Formula & Space group & Method & Mean atomic volume [Å³/atom] \\
\hline
orthorhombic In$_2$Al$_5$GaSb$_2$As$_6$ & Fmm2, orthorhombic & r²SCAN & 25.7 \\